Computed values

formula, case, theory, remark, result
C_Si at the NiSi(100)/Si(111) interface, 1.3×10¹⁴ cm⁻², DFT-r2SCAN, another sort of site lies lower; the contact is strongly strained; an idealized interface; this method failed its lab check, relative energy (Ni site in bulk-like NiSi vs. main interface site) 1.11 eV; relative energy (Si site in bulk-like NiSi vs. main interface site) 2.27 eV
AuAl2(111)/monolayer ZrNCl, -, r2SCAN+rVV10 with HSE06 band edges, "this method failed a lab check: a barrier's change between two contacts, against spectra", electron barrier height 0.123 eV; hole barrier height 2.758 eV